First-principles data

Compound; System; Functional; Remark; Result
Ti(N(CH3)2)2Cl2 adsorbed on Si-terminated C54-TiSi2(111) precovered with 17.6 Ti per nm²; lateral cell area: 1.36 nm²; rev-vdW-DF2; "the program warned about an electronic state; an adsorbed state may be short-lived; it may split as it lands"; "longest C-N bond length within the adsorbate 1.48 Å; longest Ti-Cl bond length within the adsorbate 2.52 Å"
amorphous In-Ga oxide (In:Ga = 1:2); "O atom (bonded to 3 Ga; 2.88 Å from the defect) at an O vacancy holding one H (charge +1; as H on metal; the missing O was bonded to 3 Ga; nearest metals Ga at 1.6 Å, Ga at 2.8 Å, Ga at 2.9 Å, In at 3.1 Å and Ga at 3.5 Å)"; r2SCAN; "not checked against measurements; a learned potential made the glass; without the cell's charged background, about 0.2 eV higher per unit of positive charge; with the core hole its sign may differ"; "initial-state O 1s binding-energy shift (relative to its element's mean in the defect-free film) -0.03 eV; initial-state O 1s binding-energy shift (relative to the same atom without the defect) -0.09 eV"
non-crystalline In-Ga oxide of metal composition In:Ga = 2:1; "Ga atom (bonded to 4 O; 3.39 Å from the defect) at interstitial H (charge -1; as H on metal; nearest metals In at 1.7 Å, In at 2.7 Å, In at 2.9 Å, In at 3.3 Å and In at 3.4 Å)"; HSE06 on r2SCAN geometries; "such values missed their lab check; a learned potential made the glass; usually not the lowest form at this charge; includes a lasting rearrangement of the glass"; quadrupole coupling C_Q of ⁷¹Ga -16.9 MHz
slab model of the orthorhombic Pca21 ZrO2 (011) surface (free-standing, 8 cation layers); c as the polar axis, biaxial strain of -1.5%, no adsorbates; HSE06 on r2SCAN+rVV10 geometries; "not checked against measurements; it may have no barrier to the lower form; only metastable; the k-mesh can miss a band edge"; "electron affinity (from the bulk band edge, polarization's positive face) 0.72 eV; electron affinity (from the bulk band edge, polarization's negative face) 2.67 eV"
bare TiN(100); "N atom (in C6H14N; bonded to 2 C, and to Ti of the surface) of the adsorbed product of the step SiH3* → SiH2* + H* (earlier: SiH3(NiPr2) dissociates at its bond to NiPr2), coverage 0.86 per nm²"; r2SCAN ΔSCF on r2SCAN+rVV10 geometries; "its lab check passed, but had no case like this; the product may have lower forms"; "core-level N 1s binding energy (from the Fermi level, calibrated to one measured line) 397.62 eV; core-level N 1s binding-energy shift (relative to the substrate's own line) 0.40 eV; initial-state part of the N 1s shift (relative to the substrate's own line) -0.40 eV; final-state (screening) part of the N 1s shift (relative to the substrate's own line) 0.80 eV"
a-SiO2 (4.1 Si-CH3/nm²); etch step (*O)2Si(CH3)2 + HF(g) + H2O(g) → (*O)2SiF(CH3) + CH4(g) + H2O(g) (HF replacing CH3, with H2O as the proton's relay), Si center, neighbors before reaction O (1.64 Å), O (1.65 Å), C (1.84 Å) and C (1.85 Å), scission of the 1.85 Å bond, 1.45 nm² cell; transition-state theory on rev-vdW-DF2//r2SCAN+rVV10; "r2SCAN+rVV10 missed its lab check on barriers; may include the release of crowding strain; one patch of a glass that a learned potential made; one site of one small amorphous model"; "log10 of the rate constant of crossing the barrier in s⁻¹ (from the adsorbed state, 25 °C) -23.9; log10 of the rate constant of crossing the barrier in s⁻¹ (from the adsorbed state, 250 °C) -9.3; log10 of the rate constant of crossing the barrier in s⁻¹ (from the adsorbed state, 600 °C) -1.5"
Ge-O hydrolysis step in acidic wet etching of SiGe (modeled by the Ge(SiH3)3-OH cluster) with aqueous H3O⁺; extra explicit waters: 3, etchant: 1 M, mechanism: associative; ωB97M-V/SMD//B3LYP-D4; "this method missed its lab check; the change with temperature is unreliable"; "Gibbs energy barrier at 80 °C (largest rise from the reactants or any minimum reached first) 45.4 kJ/mol; log10 of the Eyring rate per bond in s⁻¹ (80 °C, 1 mol/L of etchant) 6.1; Gibbs energy barrier at 160 °C (largest rise from the reactants or any minimum reached first) 60.2 kJ/mol; log10 of the Eyring rate per bond in s⁻¹ (160 °C, 1 mol/L of etchant) 5.7"
Ni substituting for Cu at the Σ5 (310)[001] symmetric tilt grain boundary in fcc Cu; one Ni atom per 0.20 nm² of boundary, pulled along its normal at 0 K with the lateral lattice held, 40-site bicrystal 3.6 Å across at its narrowest with boundaries 12 Å apart, strain counted from the clean bicrystal's length; r2SCAN; "the boundary hardly binds this guest, so it's unlikely to reach this coverage; not fully relaxed"; "radius of the largest void, to the nearest nucleus (at 18% strain) 2.6 Å; largest lateral slip between neighbouring atoms (at 18% strain) 1.1 Å"